First-principles data

Within r²SCAN, a vacancy–As defect pair (Va_Ge–As_Si) in zinc-blende Si0.5Ge0.5 (space group F-43m) (alloy with ordered site occupancy) (remark: As_Si–v_Ge(-2) can rearrange into a lower defect; As_Si–v_Ge(-3) can rearrange into a lower defect; at or just beyond a band edge in HSE06) is found to have a transition level above valence band (-2/-3) of 1.00 eV. Within r²SCAN, a dilute Mn solute in CoCu2Al7 (space group P4/mnc) (remark: it replaces Co; with a chemical potential of -1.28 eV for the replaced atom) is found to have a heat of solution from its element of -0.39 eV. 6H-Ba4Ta2O9 (space group P63/m) was studied in r²SCAN, where its energy above hull equals 0.0 meV/atom, its cohesive energy equals 6.54 eV/atom, its density equals 6.59 g/cm³ and its formation energy with spin-orbit coupling equals -3.231 eV/atom. Within r²SCAN, a small electron polaron in yttrium orthoscandate (space group P63cm) is found to have a trapping energy of 0.29 eV, a level below conduction band of 1.24 eV and a distortion energy of 0.95 eV. The (101) surface of Mn3GeC (space group I4/mcm) (ending in half a plane of C over Mn) was studied in r²SCAN, where its surface energy equals 1.78 J/m2. Within r²SCAN, a (101)-oriented surface of LaAl4 (space group I4/mmm) (a half layer of La termination above Al) is found to have a surface energy of 0.99 J/m2. A (01-15)-oriented surface of Ba2CdB6O12 (space group R-3) (O termination above O and O) was studied in r²SCAN, where its filled surface states above valence top equals 0.78 eV and its tensile surface stress averaged over directions equals 0.4 N/m. A neutral vacant Al site (Va_Al) in rhombohedral BiAlO3 (Al-rich conditions) was studied in r²SCAN, where its unrelaxed formation energy equals 14.07 eV and its change of net moment equals 1 μB. Within HSE06, a vacancy–Se defect pair (Va_As–Se_As) in zinc-blende gallium monoarsenide (space group F-43m) (remark: Se_As–v_As can rearrange into a lower defect; v_As can rearrange into a lower defect) is found to have a binding energy (positive if they attract) (Fermi level at the valence band's top) of -0.20 eV. A (20-1)-oriented surface of Ba2AgMoO6 (space group C2/m) (BaO2 termination above O) was studied in r²SCAN, where its work function equals 4.52 eV. Fe interstitial migration in wurtzite beryllium monoxide (neutral charge state, unpaired electrons: 2) was studied in r²SCAN (remark: this method missed its lab check), where its migration barrier (within the (0 0 1) plane) equals 0.56 eV. Within r²SCAN+U, a (110)-oriented surface of Ba4Y2Fe2O11 (space group Pmc21) (O termination above 2 O, from the bulk band edges) is found to have an electron affinity of 3.98 eV. Within r²SCAN+U, a (001)-oriented surface of AgCrF4 (space group P21/c) (F termination above F and AgCr, from the bulk band edges) is found to have an electron affinity of 4.44 eV. Within HSE06, interstitial As (As_i) in hafnium(IV) oxide (space group Pca21) is found to have a transition level above valence band (-1/-3) of 3.99 eV and a transition level below conduction band (-1/-3) of 2.09 eV. Within r²SCAN+rVV10, a (0001)-oriented surface of tungsten sulfide selenide (space group P-3m1) (Se termination above W) is found to have an outer atoms move out from slab middle (Se) of 0.00 Å. A (001)-oriented surface of BeZnSi2As4 (space group I-4) (a half layer of ZnSi termination above 2 As, from the bulk band edges) was studied in r²SCAN, where its electron affinity equals 3.29 eV. A (001)-oriented surface of CoGeTe (space group Pbca) (Te termination above Co, from the bulk band edges) was studied in HSE06, where its ionization potential equals 5.14 eV. P on S's site in TiS2 (space group R-3m) was studied in r²SCAN+rVV10 with HSE06 band edges (remark: further charges may be stable), where its transition level above valence band (+3/-1) equals 0.12 eV and its transition level below conduction band (+3/-1) equals 0.54 eV. Within r²SCAN, a (111)-oriented surface of ZrRh2Pt (space group P4/mmm) (ZrRh2Pt termination above ZrRh2Pt) is found to have a work function of 4.66 eV. A vacant Si site (Va_Si) in olivine-type Ca2SiSe4 (under the most favorable growth conditions for the defect) was studied in r²SCAN+rVV10 with HSE06 band edges (remark: further charges may be stable), where its formation energy with Fermi level at valence band top (charge +2) equals 0.56 eV, its formation energy with Fermi level at valence band top (charge +1) equals 1.63 eV, its formation energy with Fermi level at valence band top (charge 0) equals 2.81 eV, its formation energy with Fermi level at valence band top (charge -2) equals 6.89 eV, its formation energy with Fermi level at valence band top (charge -3) equals 9.13 eV and its formation energy with Fermi level at valence band top (charge -4) equals 12.10 eV. Interstitial H (H_i) in IrSiS (space group P21/c) (under the most favorable growth conditions for the defect) was studied in r²SCAN with HSE06 band edges (remark: further charges may be stable), where its formation energy with Fermi level in mid gap equals 1.71 eV. The (110) surface of Sr3Fe2O8 (space group C2/m) (ending in half a plane of Sr over Sr and O, from the bulk band edges) was studied in r²SCAN, where its ionization potential equals 3.47 eV. The Ga self-interstitial (Ga_i) in AuGaS2 (space group Cc) was studied in HSE06, where its transition level above valence band (+2/+1) equals 0.03 eV, its transition level below conduction band (+2/+1) equals 2.11 eV, its transition level above valence band (+1/-1) equals 1.56 eV and its transition level below conduction band (+1/-1) equals 0.59 eV. A (100)-oriented surface of ZrPtSn (space group F-43m) (a half layer of Pt termination above ZrSn, from the bulk band edges) was studied in r²SCAN, where its ionization potential equals 4.69 eV.